Calculated properties

According to optB88-vdW//rev-vdW-DF2, an adlayer of atomic O on Si-terminated NiSi2(111) (1.15 nm² cell) (remark: not checked against measurements) has a mean formation energy per adsorbate (0.9 per nm², against O2(g)) of -2.61 eV.